Formula, Symmetry, System, Method, Result
Rh9BiP5, "P1, No. 1", pair in the middle configuration, r2SCAN, density of states within about 0.4 eV of the Fermi level 0.344 states/eV per atom
NiCu2Si, "I-4m2, No. 119", "neutral missing Cu atom (VCu) (site 2 of 2), periodic cell with 32 atoms", PBEsol, density of states within about 0.4 eV of the Fermi level 0.441 states/eV per atom
gupeiite (triiron silicide), -, "Mo dopant on a Fe site (MoFe) (next to 4 Fe and 4 Si), 4.17% Mo-doped", PBEsol, density of states within about 0.4 eV of the Fermi level 0.870 states/eV per atom; spin polarisation near the Fermi level 16.92 %; net spin moment of the cell 34.58 μB; largest spin moment on one atom 2.486 μB
HfWZn4, "F-43m, No. 216", "neutral Zn antisite on the W site (ZnW), periodic cell with 24 atoms", PBEsol, density of states within about 0.4 eV of the Fermi level 0.427 states/eV per atom